Calculated properties

## rhombohedral CsHgGa2Br8 [R-3]
r²SCAN+rVV10 shifted to the HSE06 gap results
static refractive index n(0): 1.99
high-frequency dielectric constant: 3.97
refractive index at 589 nm: 2.05
double refraction at long wavelengths: 0.064
double refraction for 589 nm light: 0.014
energy at which direct absorption first reaches 1 per micrometre: 1.05 eV

## trigonal BaMgCdCl6 [P-31c]
r²SCAN+rVV10 shifted to the HSE06 gap results
energy at which direct absorption first reaches 1 per micrometre: 6.08 eV
computed absorption onset relative to the band gap: 0.23 eV
energy at which direct absorption first reaches 10 per micrometre: 6.36 eV
direct-transition absorption coefficient α(589 nm): 0.00 per μm
ideal solar cell efficiency for a 0.5 μm thick absorber with direct absorption only: 0.0 %

## LiAcMn2H8 [R-3]
r²SCAN shifted to the HSE06 gap results
static refractive index n(0): 2.49
high-frequency dielectric constant: 6.22
refractive index at 589 nm: 2.80
double refraction at long wavelengths: 0.038
double refraction for 589 nm light: 0.006
energy at which direct absorption first reaches 1 per micrometre: 2.34 eV

## monoclinic CsRbSiTe3 [C2/m]
r²SCAN with spin–orbit coupling results
valence-band spin splitting Δv: 0.00 meV
α (VB spin splitting): 0.00 eV Å
conduction-band spin splitting: 0.00 meV
spin-splitting coefficient αCB: 0.00 eV Å

## La3CoO6 [Cmc21]
r²SCAN+U results
elastic tensor component C44: 41.3 GPa
elastic tensor component C55: 38.0 GPa
elastic tensor component C66: 33.6 GPa

## tetragonal Sc3Pd12Bi [P4/mmm]
r²SCAN results
Vzz at the Bi nucleus: 9.48 ×10²¹ V/m²
EFG asymmetry parameter η at the Bi site: 0.00
absolute value of the nuclear quadrupole coupling constant of bismuth: 96.7 MHz
highest ν_NQR(Bi): 16.1 MHz

## Nb3Pd [Cmmm]
r²SCAN results
shear elastic modulus: 59.8 GPa
modulus of elasticity in tension: 162 GPa
Poisson's ratio (μ): 0.36
density: 9.35 g/cm^3
bulk modulus (K): 187 GPa
AU: 0.36

## tetragonal Cu2MnI4 [P-42m]
HSE06 results
largest sphere-integrated Mn moment magnitude: 4.51 μB